crystal  space group  functional  inverse range of the screening [Å⁻¹]
Dy<sub>2</sub>S<sub>2</sub>Te  No. 71  a fit to the RPA's screening (on r²SCAN's bands)  1.18
hexagonal perovskite Ba<sub>5</sub>O<sub>15</sub>Ta<sub>4</sub>  -  a fit to the RPA's screening (on r²SCAN's bands)  1.41
C<sub>36</sub>Ga<sub>11</sub>N<sub>12</sub>SbSi<sub>36</sub>  No. 8  a fit to the RPA's screening (on r²SCAN's bands)  1.41
H<sub>3</sub>La<sub>2</sub>O<sub>9</sub>P<sub>3</sub>  No. 62  a fit to the RPA's screening (on r²SCAN's bands)  1.37
BaZnS2  Pnma  a fit to the RPA's screening (on r²SCAN's bands)  1.26
hexagonal CrSi<sub>2</sub>  -  a fit to the RPA's screening (on r²SCAN's bands)  1.50
CuGaMgTe<sub>3</sub>  No. 8  a fit to the RPA's screening (on r²SCAN's bands)  1.14
Mg2CdZnS4  I-42m  a fit to the RPA's screening (on r²SCAN's bands)  1.23
CdC<sub>5</sub>N<sub>4</sub>H<sub>5</sub>Cl<sub>3</sub>  No. 14  a fit to the RPA's screening (on r²SCAN's bands)  1.30
Hf<sub>5</sub>K<sub>4</sub>O<sub>12</sub>  No. 164  a fit to the RPA's screening (on r²SCAN's bands)  1.41
CsV3O8  P21/m  a fit to the RPA's screening (on r²SCAN's bands)  1.32
O<sub>7</sub>Sc<sub>2</sub>Ti<sub>2</sub>  No. 12  a fit to the RPA's screening (on r²SCAN's bands)  1.37